{"formula": "Sr4Au2O", "sg": "I4/mmm", "xc": "MACE-MPA-0 (machine-learned potential)", "B0 [GPa]": 35}
{"formula": "BaIn2Rh(0 0 1) surface", "sg": "#63", "case": "slab thickness = 8.0 Å", "xc": "rMS-RPBEl", "calculated E_gap [eV]": 0.0}
{"formula": "Cu2Se3Si(1 0 0) surface", "sg": "#44", "case": "slab thickness = 11.7 Å", "xc": "LDA", "electron affinity (EA) [eV]": 4.7}
{"formula": "NiYZn11", "sg": "#2", "case": "neutral zinc vacancy (next to 2 Ni and 8 Zn), 26-atom supercell", "xc": "HSE06", "density of states within about 0.4 eV of the Fermi energy [states/eV per atom]": 0.327}
{"formula": "Ta2W5(0001) surface", "sg": "#166", "case": "slab thickness = 12.9 Å", "xc": "LDA", "density of states within about 0.2 eV of the Fermi energy [states/eV per atom]": 0.666}
{"formula": "CrMo2N4Ru", "sg": "#164", "xc": "r2SCAN", "formation energy from the elements [eV per atom]": -0.2}
{"formula": "Sr2SbBr", "sg": "R-3m", "case": "(11-20) surface, 7.1 Å film", "xc": "PBEsol", "electron affinity (EA) [eV]": 3.2}
{"formula": "Fe3Ge2Pb", "sg": "#191", "xc": "WC", "density of states within about 0.4 eV of the Fermi energy [states/eV per atom]": 1.049, "spin polarisation in the vicinity of the Fermi level [%]": -52.27, "largest atomic spin magnetic moment [μB]": 1.198}